DFT results

We ran dielectric-dependent range-separated hybrid r2SCAN on Ca adatom on a freestanding 2H-WS2 monolayer and found that its lowest-energy charge state for a mid-gap Fermi level is 1 e, its q_max (stable charge states) is 2 e and its most negative thermodynamically stable charge is 0.00 e.
When Te adatom on a freestanding 2H-WSe2 monolayer is calculated with HSE06 hybrid DFT, the lowest-energy charge state for a mid-gap Fermi level is 0.00 e and the sole thermodynamically stable charge is 0.00 e.
When OH on Sb's site in free-standing monolayer antimonene (buckled honeycomb) is calculated with dielectric-dependent range-separated hybrid r2SCAN, the lowest-energy charge state for a mid-gap Fermi level is 0.00 e, the q_max (stable charge states) is 1 e and the most negative thermodynamically stable charge is -1 e.
We ran HSE06 hybrid DFT on a Cu dopant on a Si site (Cu_Si) in ordered Ge0.25Si0.75 (P-4m2) (ordered alloy, Wyckoff position 2g with 2 Si and 2 Ge neighbors at an average distance of 2.38 Å, chemical potentials of the pure elements) (remark: not checked against measurements) and found that its defect charge state q (EF at midgap) is 0.00 e.